First-principles data

Task: estimate the LAK on r2SCAN geometries result for a Zn atom (neighbours O at 1.89, 1.95 and 2.01 Å; H at 1.71 Å; nearest metal Zn at 2.75 Å; 1.71 Å from the defect) at an O vacancy holding two H (charge 0; as two H on metals; the missing O was bonded to 1 In and 3 Zn; nearest metals Zn at 2.0 Å, Zn at 2.1 Å, In at 2.4 Å, Zn at 2.6 Å and Zn at 2.6 Å) in a-InZnO (In:Zn = 1:5) (remark: such values missed their lab check; a learned potential made the glass; the sign means little, as η is near 1).
Answer: ⁶⁷Zn NMR quadrupolar coupling parameter C_Q 15.5 MHz and asymmetry parameter η of the electric field gradient tensor 0.98

Task: estimate the LAK on r2SCAN geometries result for a Zn atom (bonded to 4 O; 2.96 Å from the defect) at interstitial H (charge +1; as a hydroxyl; nearest metals Zn at 2.4 Å, In at 2.7 Å, Ga at 2.8 Å, In at 2.8 Å and Zn at 3.0 Å) in amorphous InGaZnO_x (In/Ga/Zn molar ratio 5/1/3) (remark: such values missed their lab check; a learned potential made the glass).
Answer: ⁶⁷Zn NMR quadrupolar coupling parameter C_Q 17.7 MHz

Task: estimate the LAK on r2SCAN geometries result for a Zn atom (bonded to 4 O; 2.39 Å from the defect) at interstitial H (charge -1; as a hydroxyl; nearest metals Ga at 2.4 Å, In at 2.4 Å, Zn at 2.4 Å, In at 2.7 Å and Ga at 3.4 Å) in amorphous InGaZnO4 generated with a cooling rate of 3 K/ps (remark: such values missed their lab check; a learned potential made the glass; metals trap two of the electrons, and in HSE06 such forms are almost never as stable as charge +1; includes a lasting rearrangement of the glass).
Answer: ⁶⁷Zn NMR quadrupolar coupling parameter C_Q 23.1 MHz

Task: estimate the HSE06 on r2SCAN geometries result for a Zn atom (bonded to 5 O; 3.29 Å from the defect) at an O vacancy holding one H (charge +1; as H on metal; the missing O was bonded to 1 In, 1 Ga and 1 Zn; nearest metals Ga at 2.0 Å, Zn at 2.3 Å, In at 2.7 Å, Zn at 3.3 Å and Zn at 3.5 Å) in amorphous InGaZnO_x (In/Ga/Zn molar ratio 1/3/6) (remark: such values missed their lab check; a learned potential made the glass; includes a lasting rearrangement of the glass; the sign means little, as η is near 1).
Answer: ⁶⁷Zn NMR quadrupolar coupling parameter C_Q 13.7 MHz

Task: estimate the HSE06 on r2SCAN geometries result for a Zn atom (bonded to 3 O; to 4 O without the defect; 2.62 Å from the defect) at an O vacancy (charge +2; the missing O was bonded to 2 Ga and 2 Zn; nearest metals Ga at 2.5 Å, Zn at 2.6 Å, Zn at 3.0 Å, Ga at 3.1 Å and Zn at 3.1 Å) in a-GaZnO (Ga:Zn = 1:1) (remark: such values missed their lab check; a learned potential made the glass).
Answer: ⁶⁷Zn NMR quadrupolar coupling parameter C_Q 52.2 MHz

Q: What does LAK on r2SCAN geometries give for a Zn atom (bonded to 5 O; 3.70 Å from the defect) at an O vacancy holding one H (charge +1; as H on metal; the missing O was bonded to 1 In and 2 Ga; nearest metals Ga at 1.9 Å, Ga at 1.9 Å, In at 2.7 Å, Zn at 3.4 Å and In at 3.5 Å) in amorphous InGaZnO_x (In/Ga/Zn molar ratio 1/3/2) (remark: such values missed their lab check; a learned potential made the glass)?
A: The ⁶⁷Zn NMR quadrupolar coupling parameter C_Q is -31.3 MHz.

Task: estimate the r2SCAN meta-GGA result for a Zn atom (bonded to 4 O; 3.21 Å from the defect) at interstitial H (charge -1; as H on metal; nearest metals In at 1.8 Å, In at 2.0 Å, In at 3.0 Å, Ga at 3.0 Å and Zn at 3.2 Å) in amorphous In-Ga-Zn oxide (In:Ga:Zn = 2:1:2) (remark: such values missed their lab check; a learned potential made the glass; usually not the lowest form at this charge).
Answer: ⁶⁷Zn NMR quadrupolar coupling parameter C_Q -17.7 MHz and asymmetry parameter η of the electric field gradient tensor 0.62

Q: What does LAK on r2SCAN geometries give for a Zn atom (bonded to 5 O at 1.91 to 2.40 Å) in amorphous In-Zn oxide (In:Zn = 1:3) (defect-free, quenched sample 4) (remark: such values missed their lab check; a learned potential made the glass)?
A: The ⁶⁷Zn NMR quadrupolar coupling parameter C_Q is -24.0 MHz.

Task: estimate the HSE06 on r2SCAN geometries result for a Zn atom (bonded to 5 O; to 4 O without the defect; 2.76 Å from the defect) at an O vacancy (charge +2; the missing O was bonded to 3 In and 1 Zn; nearest metals In at 2.4 Å, In at 2.5 Å, In at 2.6 Å, Zn at 2.8 Å and In at 3.5 Å) in amorphous InGaZnO_x (In/Ga/Zn molar ratio 3/1/2) (remark: such values missed their lab check; a learned potential made the glass).
Answer: ⁶⁷Zn NMR quadrupolar coupling parameter C_Q -22.3 MHz

Q: What does LAK on r2SCAN geometries give for a Zn atom (bonded to 3 O; to 4 O without the defect; 3.74 Å from the defect) at interstitial H (charge -1; as a hydroxyl; nearest metals Ga at 2.5 Å, In at 2.5 Å, In at 2.6 Å, In at 2.7 Å and Zn at 2.8 Å) in amorphous InGaZnO_x (In/Ga/Zn molar ratio 1/1/4) (remark: such values missed their lab check; a learned potential made the glass; it may ionize in a larger cell; metals trap two of the electrons, and in HSE06 such forms are almost never as stable as charge +1; includes a lasting rearrangement of the glass)?
A: The ⁶⁷Zn NMR quadrupolar coupling parameter C_Q is 54.1 MHz.

Q: What does HSE06 on r2SCAN geometries give for a Zn atom (bonded to 4 O at 1.93 to 2.15 Å) in amorphous InGaZnO_x (In/Ga/Zn molar ratio 2/2/1) (defect-free, quenched sample 7) (remark: such values missed their lab check; a learned potential made the glass)?
A: The ⁶⁷Zn NMR quadrupolar coupling parameter C_Q is 23.7 MHz.

Task: estimate the HSE06 on r2SCAN geometries result for a Zn atom (bonded to 4 O; 2.32 Å from the defect) at interstitial H (charge -1; as H on metal; nearest metals Ga at 1.5 Å, Zn at 2.2 Å, Zn at 2.3 Å, Zn at 2.9 Å and Zn at 3.4 Å) in amorphous Ga-Zn oxide (Ga:Zn = 1:2) (remark: such values missed their lab check; a learned potential made the glass; usually not the lowest form at this charge; the sign means little, as η is near 1).
Answer: ⁶⁷Zn NMR quadrupolar coupling parameter C_Q 21.5 MHz

Q: What does LAK on r2SCAN geometries give for a Zn atom (bonded to 4 O; 3.42 Å from the defect) at an O vacancy holding one H (charge +1; as H on metal; the missing O was bonded to 1 In, 1 Ga and 1 Zn; nearest metals Ga at 1.7 Å, Zn at 1.9 Å, In at 2.9 Å, Zn at 3.5 Å and Ga at 3.5 Å) in amorphous InGaZnO_x (In/Ga/Zn molar ratio 1/2/1) (remark: such values missed their lab check; a learned potential made the glass; includes a lasting rearrangement of the glass)?
A: The ⁶⁷Zn NMR quadrupolar coupling parameter C_Q is 19.1 MHz.

Q: What does LAK on r2SCAN geometries give for a Zn atom (bonded to 4 O; 3.95 Å from the defect) at an O vacancy holding one H (charge +1; as H on metal; the missing O was bonded to 2 In and 1 Ga; nearest metals Ga at 1.7 Å, In at 2.1 Å, In at 3.3 Å, In at 3.5 Å and Ga at 3.6 Å) in amorphous InGaZnO_x (In/Ga/Zn molar ratio 2/3/1) (remark: such values missed their lab check; a learned potential made the glass)?
A: The ⁶⁷Zn NMR quadrupolar coupling parameter C_Q is -21.1 MHz.

Task: estimate the r2SCAN meta-GGA result for a Zn atom (neighbours O at 1.86, 1.94, 1.98 and 2.23 Å; nearest metal Zn at 2.79 Å; 2.59 Å from the defect) at interstitial H (charge +1; as a hydroxyl; nearest metals Zn at 2.4 Å, Zn at 2.6 Å, Zn at 2.6 Å, In at 2.7 Å and Zn at 2.8 Å) in a-InZnO (In:Zn = 1:2) (remark: such values missed their lab check; a learned potential made the glass; the sign means little, as η is near 1).
Answer: ⁶⁷Zn NMR quadrupolar coupling parameter C_Q -33.0 MHz and asymmetry parameter η of the electric field gradient tensor 0.99

Task: estimate the r2SCAN with semicore states result for a Zn atom (bonded to 4 O at 1.89 to 2.13 Å) (the higher in coupling of 2 such) in a-GaZnO (Ga:Zn = 1:5) (defect-free, quenched sample 1) (remark: such values missed their lab check; a learned potential made the glass).
Answer: ⁶⁷Zn NMR quadrupolar coupling parameter C_Q 36.2 MHz